Sc4Ag2CuAl [R-3m]
functional: PBEsol
mean density of states in a window of roughly ±0.2 eV centred on EF: 0.857 states/eV per atom
Voigt–Reuss–Hill shear modulus: 35.75 GPa
E_VRH: 94.81 GPa
C11: 148.8 GPa
C12: 72.94 GPa
C13: 51.09 GPa

tetragonal uranium iridium silicide UIr2Si2 [P4/nmm, tetragonal], (100) surface plane, thickness t = 6.1 Å
functional: PBEsol+SOC
remark: not the ground state
mean density of states in a window of roughly ±0.2 eV centred on EF: 1.590 states/eV per atom
max. atomic spin moment ms: 1.729 μ_B
max. abs. orbital moment on a single atom: 2.616 μ_B

hexagonal scandium vanadium boride ScVB4 [P6/mmm, hexagonal], (11-20) surface plane, thickness t = 4.5 Å
functional: PBEsol
mean density of states in a window of roughly ±0.2 eV centred on EF: 0.679 states/eV per atom

MgPdAu6 [I4/mmm], (100) surface, 8.0 Å film
functional: HSE06
mean density of states in a window of roughly ±0.2 eV centred on EF: 0.262 states/eV per atom

rhombohedral intermetallic IrRh2Pt [R-3m, rhombohedral], (11-20) surface plane, thickness t = 4.1 Å
functional: vdW-DF-cx
mean density of states in a window of roughly ±0.2 eV centred on EF: 2.331 states/eV per atom

rhombohedral zirconium oxide Zr3O [R-3c, rhombohedral], (10-10) surface plane, thickness t = 6.5 Å
functional: PBEsol
mean density of states in a window of roughly ±0.2 eV centred on EF: 0.777 states/eV per atom

AuCuSn3 [P-1], (100) surface, 7.7 Å film
functional: PBEsol
remark: doubtful
mean density of states in a window of roughly ±0.2 eV centred on EF: 0.365 states/eV per atom

Y2Sb [P4/nmm], (001) surface, 8.4 Å film
functional: r²SCAN
mean density of states in a window of roughly ±0.2 eV centred on EF: 0.849 states/eV per atom

Y2ZrN3 [P-3m1], (10-10) surface, 8.7 Å film
functional: PBEsol
mean density of states in a window of roughly ±0.2 eV centred on EF: 0.362 states/eV per atom

Sn2HgBi2 [P-1]
functional: HSE06
mean density of states in a window of roughly ±0.2 eV centred on EF: 0.413 states/eV per atom

trigonal intermetallic TiNiAl2 [P3m1, trigonal], (11-20) surface plane, thickness t = 7.0 Å
functional: HSE06
mean density of states in a window of roughly ±0.2 eV centred on EF: 0.476 states/eV per atom

monoclinic potassium antimonide K3Sb2 [C2/c, monoclinic]
functional: r2SCAN+rVV10
mean density of states in a window of roughly ±0.2 eV centred on EF: 0.757 states/eV per atom

orthorhombic intermetallic Hf5ZrRu6 [Cmmm, orthorhombic], (010) surface plane, thickness t = 20.5 Å
functional: optB88-vdW
mean density of states in a window of roughly ±0.2 eV centred on EF: 0.430 states/eV per atom

orthorhombic intermetallic YHfNi2Al4 [Amm2, orthorhombic], (010) surface plane, thickness t = 8.1 Å
functional: r2SCAN+rVV10
mean density of states in a window of roughly ±0.2 eV centred on EF: 0.519 states/eV per atom

trigonal cobalt silicide Co2Si3 [P-3m1, trigonal], (0001) surface plane, thickness t = 9.3 Å
functional: PBEsol+SOC
remark: doubtful: a missing or small moment may come from starting with too little spin, or none
mean density of states in a window of roughly ±0.2 eV centred on EF: 0.690 states/eV per atom

hexagonal intermetallic BaCu2In [P63/mmc, hexagonal]
functional: LDA
mean density of states in a window of roughly ±0.2 eV centred on EF: 0.582 states/eV per atom
Voigt–Reuss–Hill shear modulus: 21.09 GPa
E_VRH: 56.01 GPa
C11: 117.5 GPa
C12: 61.62 GPa
C13: 23.46 GPa

tetragonal intermetallic MgTi2Pt2 [P4/mbm, tetragonal], (101) surface plane, thickness t = 9.6 Å
functional: PBEsol
remark: doubtful: the cells may differ in a second way, such as a distortion that only some of them made, so their differences needn't come from the stated change
mean density of states in a window of roughly ±0.2 eV centred on EF: 0.927 states/eV per atom

orthorhombic La3GeS2 [Immm, orthorhombic]
functional: HSE06
mean density of states in a window of roughly ±0.2 eV centred on EF: 0.269 states/eV per atom

monoclinic Si2CGe [C2/m, monoclinic], (010) surface plane, thickness t = 5.3 Å
functional: LDA
mean density of states in a window of roughly ±0.2 eV centred on EF: 0.297 states/eV per atom

Zr4AuAs [P4/mcc], (101) surface, 8.4 Å film
functional: PBEsol
mean density of states in a window of roughly ±0.2 eV centred on EF: 1.051 states/eV per atom

tetragonal magnesium lanthanum iridium germanide MgLaIrGe2 [I-4m2, tetragonal]
functional: r²SCAN
mean density of states in a window of roughly ±0.2 eV centred on EF: 0.429 states/eV per atom

tetragonal yttrium cobalt germanide YCo2Ge2 [I4/mmm, tetragonal], (100) surface plane, thickness t = 7.8 Å
functional: r²SCAN
mean density of states in a window of roughly ±0.2 eV centred on EF: 0.814 states/eV per atom

trigonal cobalt silicide Co3Si2 [P-3m1, trigonal], (10-10) surface plane, thickness t = 9.7 Å
functional: PBEsol
mean density of states in a window of roughly ±0.2 eV centred on EF: 0.763 states/eV per atom

Heusler GaNi2Ta
functional: PBEsol
mean density of states in a window of roughly ±0.2 eV centred on EF: 0.548 states/eV per atom
⟨vF⟩: 3.641 10⁵ m/s

tetragonal lanthanum palladium antimonide LaPd2Sb2 [P4/nmm, tetragonal], (100) surface plane, thickness t = 7.0 Å
functional: r²SCAN
remark: doubtful
mean density of states in a window of roughly ±0.2 eV centred on EF: 0.484 states/eV per atom

hexagonal TiAlSiN [P63mc, hexagonal], (10-10) surface plane, thickness t = 9.8 Å
functional: r²SCAN
remark: doubtful: the cells may differ in a second way, such as a distortion that only some of them made, so their differences needn't come from the stated change
mean density of states in a window of roughly ±0.2 eV centred on EF: 0.513 states/eV per atom

orthorhombic intermetallic NbCuSn [Pnma, orthorhombic], (010) surface plane, thickness t = 7.8 Å
functional: optPBE-vdW
mean density of states in a window of roughly ±0.2 eV centred on EF: 0.575 states/eV per atom

orthorhombic niobium ruthenium phosphide NbRuP [Pnma, orthorhombic], (001) surface plane, thickness t = 14.3 Å
functional: r²SCAN
mean density of states in a window of roughly ±0.2 eV centred on EF: 0.524 states/eV per atom

monoclinic intermetallic AuSn2 [C2/c, monoclinic], (001) surface plane, thickness t = 4.3 Å
functional: PBEsol
mean density of states in a window of roughly ±0.2 eV centred on EF: 0.432 states/eV per atom

hexagonal intermetallic CaPtSn [P-62m, hexagonal], (10-10) surface plane, thickness t = 12.7 Å
functional: HSE06
mean density of states in a window of roughly ±0.2 eV centred on EF: 0.379 states/eV per atom

intermetallic PdAu2Sn6, (100) slab, film thickness ~10 Å, plane indexed on the ordered lattice, In replacing the outermost Sn atoms
functional: LDA
mean density of states in a window of roughly ±0.2 eV centred on EF: 0.391 states/eV per atom

monoclinic intermetallic ZnInGa [C2/m, monoclinic], (001) surface plane, thickness t = 11.9 Å
functional: PBEsol
remark: doubtful
mean density of states in a window of roughly ±0.2 eV centred on EF: 0.368 states/eV per atom